Calculated properties

hydroxylated (101) face of α-cristobalite SiO₂ with 4.9 OH nm⁻² present as single silanols, band of the antisymmetric Si-Cl stretch of Cl bonded to Si (2 modes per cell) at the reacting site after the step O-H* + Si(nPr)Cl3 → O-SiCl3* + C3H8, 1.6 nm² supercell by PBEsol (remark: not checked against measurements; the product may have lower forms; rough, from few k-points) => infrared intensity (per cell, summed over both in-plane directions) 370 km/mol
CH3CCH adsorbed on Si-terminated C49-TiSi2(021) (axes a < c < b) by detailed balance with unit sticking on rev-vdW-DF2 (remark: this method missed its lab check on binding energies) => log10 of the desorption rate constant in s⁻¹ (200 °C) -5.2, log10 of the desorption rate constant in s⁻¹ (300 °C) -1.2, log10 of the desorption rate constant in s⁻¹ (400 °C) 1.6
fluorinated (010)-oriented beta-phase Ga₂O₃, fluorine areal density 11.6×10¹⁴ cm⁻², ligand transfer F* + AlCl(CH3)2 → Cl* + AlF(CH3)2, which hands Cl to a top Ga atom (originally bonded to 3 F and 2 O; already with 2 Cl in place of as many F), surface unit cell of 1.37 nm² by rev-vdW-DF2//r2SCAN+rVV10 (remark: not checked against measurements; the surface is metastable, as it has a lower form) => adsorption energy before reaction (negative if bound) -1.89 eV
amorphous InGaZnO₄ quenched at 270 K/ps, O atom (bonded to 2 Ga; 2.50 Å from the defect) at interstitial H (charge -1; as H on metal; nearest metals In at 1.8 Å, In at 2.8 Å, Zn at 3.1 Å, Ga at 3.1 Å and Zn at 3.3 Å) by r2SCAN (remark: such values missed their lab check; a learned potential made the glass; usually not the lowest form at this charge; the sign means little, as η is near 1) => quadrupole coupling C_Q of ¹⁷O -5.07 MHz, field-gradient asymmetry η 1
Y-substituted wurtzite Al₀.₆₇Sc₀.₃₃N (2.08% cation-site substitution), σ = 0, Al₃₁Sc₁₆YN₄₈ SQS (one configuration), lowest path found for P reversal of 48 f.u., no constraint on the path by PBEsol (remark: not checked against measurements) => switching barrier 59.3 meV per formula unit
WBr₅ + Br⁺ dissociation channel of the isolated, rearranged WBr₆⁺ ion by ωB97M-V//ωB97X-D3(BJ) (remark: not checked against measurements; far from the other functionals; includes a large, rough spin-orbit shift) => dissociation energy at 0 K 4.14 eV
a-InGaZnO (In:Ga:Zn = 1:1:2), O atom (bonded to 2 In, 1 Ga and 1 Zn at 1.87 to 2.44 Å), quenched sample no. 5, free of defects by HSE06 on r2SCAN geometries (remark: such values missed their lab check; a learned potential made the glass) => quadrupole coupling C_Q of ¹⁷O 4.93 MHz
polar orthorhombic (Pca21) ZrO2 with Lu on 6.25% of the cation sites and compensating vacancies on 1.56% of the O sites, (001) film at 0% biaxial strain, one quasi-random Zr30Lu2O63 cell, single domain, axis 1 the long one and 3 along the polarization as counted from fluorite by r2SCAN+rVV10 (remark: not checked against measurements) => elastic constant C44 82 GPa, elastic constant C55 79 GPa, elastic constant C66 113 GPa
the gas-phase reaction AlMe2Cl(thf) → AlMe2Cl + THF, thf: tetrahydrofuran by ωB97M(2)//PBE0-D3(BJ) (remark: this method missed its lab check) => bond dissociation enthalpy at 298 K 115.1 kJ/mol
the transition state of the gas-phase addition OsO4 + NH3 → OsO3(NH2)(OH), singlet path by ωB97X-D3(BJ) => H-N distance (breaking bond) 1.40 Å, H-N Mayer bond order (breaking bond) 0.34, Os-N distance (forming bond) 2.19 Å, Os-N Mayer bond order (forming bond) 0.66, H-O distance (forming bond) 1.12 Å, H-O Mayer bond order (forming bond) 0.62
electron-impact fragmentation of PbOCl gas into the cation PbO⁺ and the atomic anion Cl⁻ by CCSD(T)//ωB97X-D3(BJ) (remark: not checked against measurements) => thermochemical threshold energy at 0 K 7.47 eV
Ca+Hf co-substituted AlN in the zinc blende structure (cation site fractions: Ca 16.7%, Hf 16.7%), stress-free, Al₃₂Ca₈Hf₈N₄₈ SQS supercell, one configuration by r2SCAN+rVV10 => effective coordination number of Al 3.9, mean bond length of Al 1.912 Å, effective coordination number of Hf 4.0, mean bond length of Hf 2.049 Å, effective coordination number of Ca 4.0, mean bond length of Ca 2.282 Å